TiMnCuBe3 (R3m) | DFT (r2SCAN) | net magnetization 0.33 μ_B/atom
SrMnCuGe2 (P42/mmc) | DFT (r2SCAN) | net magnetization 0.00 μ_B/atom
BiAl2AsO6 (R3) | r2SCAN+rVV10 | net magnetization 0.00 μ_B/atom
Na3BiO3 (I-43m) | DFT (r2SCAN) | net magnetization 0.00 μ_B/atom
Li13Al2Si3 (P-3m1) | DFT (PBE) | net magnetization 0.00 μ_B/atom
ZrTiSe4 (P2/m) | HSE06+D3 | net magnetization 0.00 μ_B/atom
SrPbS2 (P4/mmm) | r2SCAN+rVV10 | net magnetization 0.00 μ_B/atom
Ti5Te4 (I4/m) | DFT (PBE) | net magnetization 0.00 μ_B/atom
Na2PtH6 (Fm-3m) | hybrid DFT (HSE06) | net magnetization 0.00 μ_B/atom
Zr3Ti2CSb3 (P6_3/mcm) | DFT (r2SCAN) | net magnetization 0.00 μ_B/atom
PbSe (I4/m) | DFT (PBE) | net magnetization 0.00 μ_B/atom
GaSn2Cl5 (I4/mcm) | r2SCAN+rVV10 | net magnetization 0.00 μ_B/atom
LiGdS2 (R-3m) | DFT (PBE) | net magnetization 0.00 μ_B/atom
beryllium carbide (Fm-3m) | r2SCAN+rVV10 | net magnetization 0.00 μ_B/atom
silver gallium selenide (R-3m) | DFT (PBE) | net magnetization 0.00 μ_B/atom
Be3Sc2S6 (P2/m) | DFT (r2SCAN) | net magnetization 0.00 μ_B/atom
Mg4ReN5 (I-4) | DFT (r2SCAN) | net magnetization 0.00 μ_B/atom
Eu2Rh11H6 (P4/mmm) | DFT (r2SCAN) (remark: the magnetic order is undecided) | net magnetization 0.67 μ_B/atom
TbTaB4 (P6/mmm) | DFT (PBE) (remark: 4f moments left out) | net magnetization 0.00 μ_B/atom
Rh3Te2 (Cmcm) | DFT (r2SCAN) | net magnetization 0.00 μ_B/atom
SrCdSe2 (R3m) | r2SCAN+rVV10 | net magnetization 0.00 μ_B/atom
VMnRuGe (F-43m) | DFT (r2SCAN) | net magnetization 0.00 μ_B/atom
Na4(CO3)F2 (C2) | DFT (r2SCAN) | net magnetization 0.00 μ_B/atom
Mn3Cu4Be2Bi (P4/nmm) | r2SCAN+rVV10 | net magnetization 0.33 μ_B/atom
CsAgCu2Te2 (P-1) | r2SCAN+rVV10 | net magnetization 0.00 μ_B/atom
SrBe3O4 (P-62c) | r2SCANh | net magnetization 0.00 μ_B/atom
NaNiCrF6 (R3) | DFT (PBE) | net magnetization 0.00 μ_B/atom
CsK2Zn3As3 (P6_3/mcm) | r2SCAN+rVV10 | net magnetization 0.00 μ_B/atom
Cs2WO4 (Fddd) | r2SCAN+rVV10 | net magnetization 0.00 μ_B/atom
SrAcMnFeO6 (P4/nmm) | r2SCAN+U | net magnetization 0.80 μ_B/atom
K2BiScTe4 (P2/c) | hybrid DFT (HSE06) | net magnetization 0.00 μ_B/atom
Lu3Rh9Sn3Si2 (P-62m) | DFT (r2SCAN) | net magnetization 0.00 μ_B/atom